First-principles data

tetragonal Ra2AgScO4 (P4/mmm, no. 123) by G0W0 from r²SCAN (with r²SCAN's spin-orbit coupling added) => calculated G0W0+SOC direct band gap 3.66 eV, calculated energy of the minimum direct gap above Eg in G₀W₀ with SO coupling 0.31 eV
orthorhombic CaLu2O4 (Pnma, no. 62) by r2SCAN meta-GGA => bulk modulus 127 GPa
hexagonal CoAl6Sn2 (P-62m, no. 189) by r2SCAN meta-GGA => crystal elongation from the Wulff construction 1.19, equilibrium morphology flatness 1, Wulff area fraction of the main facet family 52 %, area-averaged γ of the equilibrium crystal shape (ECS) 0.723 J/m^2, E_form (5 nm NP) 0.071 eV atom⁻¹, Wulff crystal sphericity 0.93
orthorhombic TaRuP (Pnma, no. 62), (013) surface by r2SCAN meta-GGA => work function Φ 4.25 eV
cubic Pd12Au3Sb (Im-3m, no. 229) by r2SCAN meta-GGA => net magnetic moment μ 0.00 Bohr magnetons per atom
tetragonal Hf2Ni2Pd (I4/mmm, no. 139), (112) surface, no spin by r2SCAN meta-GGA => surface formation energy 1.94 J/m^2
CaMg2N2 (P-3m1) by r2SCAN meta-GGA => volumetric mass density 2.96 g/cm3, energy relative to competing phases -48 meV per atom, cohesive energy 4.00 eV atom⁻¹
monoclinic Y2FeCrO6 (P21/c, no. 14) by r²SCAN+U => formation energy per atom -3.04 eV atom⁻¹
rhombohedral YBiO3 (R3c, no. 161), point defect V_Y by the study of a defect (r²SCAN, against HSE06's band edges) => mid-gap defect formation energy in the most favourable chemical-potential limit 1.05 eV
Na7Al2Sb5 (P21/m), (100) surface by r2SCAN meta-GGA (remark: on (100), C next to Na, H to Sb) => r2SCAN dissociative adsorption energy of CH4 (adjacent fragments) 1.34 eV
orthorhombic Ca3Bi2O (Cmcm, no. 63), neutral point defect V_Ca by r²SCAN+rVV10 => M_tot(with vacancy) − M_tot(pristine) 0.00 μB
rhombohedral GdBN2 (R-3c, no. 167) by r²SCAN+rVV10 (remark: the magnetic order is undecided) => maximum on-site magnetic moment 6.90 μB, Js 0.60 T, min(E_non-FM) − EFM -4 meV per magnetic atom
NiSc7Cr8Te8O48 (P-1) by r²SCAN+U (remark: the magnetic order is undecided) => maximum on-site magnetic moment 2.41 μB, Js 0.13 T, abs((N_↑ − N_↓)/(N_↑ + N_↓)) at EF 100 %, min(E_non-FM) − EFM -7 meV per magnetic atom
tetragonal Hf3Ge (P42/n, no. 86) by r2SCAN meta-GGA => mean atomic volume 20.2 Å³ per atom
orthorhombic Cu2CdGeTe2Se2 (Fmm2, no. 42) by r²SCAN+rVV10 => mean atomic volume 25.4 Å³ per atom
C40 NbSi2, point defect He_i by OFR2 (remark: in a cell of 18 atoms) => E_bind (single He interstitial) -3.57 eV, volume occupied by a single inserted He atom 8.9 Å³